## Mn2FeTaO6 [R3]
SOGGA results
maximum site-projected spin moment: 4.350 μ_B

## trirutile-type Ta2NiO6, tellurium substitutional on tantalum, 1 of 8 replaced
r2SCAN meta-GGA results
remark: doubtful
substitutional energy: 8.15 eV

## phi-In2Ag [I4/mcm], iron substitutional on silver, 1 of 8 replaced
DFT (PBEsol) results
average DOS within approximately ±0.4 eV of the Fermi level: 0.477 states/eV per atom
electron spin polarization in an energy window around EF: -19.96 %
total spin moment ms of the cell: 1.97 μ_B
maximum site-projected spin moment: 2.147 μ_B

## Pt3S2Te4, freestanding sheet
AM05 results
electron affinity (EA): 4.21 eV

## CoFeSi [Pnma], iridium substitutional on cobalt, dopant: Ir, 12.5%
DFT (PBEsol) results
average DOS within approximately ±0.4 eV of the Fermi level: 1.104 states/eV per atom
electron spin polarization in an energy window around EF: -24.47 %
total spin moment ms of the cell: 11.71 μ_B
maximum site-projected spin moment: 1.811 μ_B

## MgBa, (101)-oriented film, around 12 angstroms thick, outermost barium swapped out for strontium
HSEsol+SOC results
WF: 2.74 eV

## ordered Mg0.75Zn0.25O [C2/c], indium substitutional on magnesium (site 2 of 2), 1 of 12 replaced
HSE06 hybrid DFT results
remark: doubtful: it includes the strain energy of another functional's geometry
substitutional energy: 5.76 eV

## CoHf3 [Cmcm], neutral hafnium vacancy (14-fold site), 24 atoms per supercell
DFT-LDA results
average DOS within approximately ±0.4 eV of the Fermi level: 1.172 states/eV per atom